* VWGe2Si2 in P4mm: DFT-HSE06 density of states within about 0.2 eV of the Fermi level 0.249 states/eV per atom
* HfNb2 in P-62m: DFT (LDA) density of states within about 0.2 eV of the Fermi level 1.489 states/eV per atom
* MgRhNi2C in P4/mmm, in the unit cell of MgCoNi2C: DFT (LDA) density of states within about 0.2 eV of the Fermi level 0.440 states/eV per atom, largest spin moment on one atom 0.000 μB
* SrEuPt2Ge6 in Amm2: PBEsol+U+SOC density of states within about 0.2 eV of the Fermi level 0.302 states/eV per atom, largest spin moment on one atom 6.687 μB, largest orbital moment on one atom, in size 0.037 μB
* Mo2Ru3Ni in P3m1, +0.75% shear strain between [11-20] and [1-100]: DFT (LDA) density of states within about 0.2 eV of the Fermi level 1.065 states/eV per atom
* MgSm2Y in P4mm: LDA (VWN) density of states within about 0.2 eV of the Fermi level 6.310 states/eV per atom, mean Fermi velocity 0.516 10⁵ m/s, spin polarisation near the Fermi level 80.69 %, largest spin moment on one atom 5.843 μB
* MoZn3 in P4/mmm, in the unit cell of TaZn3: HSEsol+SOC density of states within about 0.2 eV of the Fermi level 0.473 states/eV per atom, mean Fermi velocity 4.531 10⁵ m/s
* SrRh2B2N in I4/mmm, under 5 GPa pressure: rev-vdW-DF2 density of states within about 0.2 eV of the Fermi level 0.252 states/eV per atom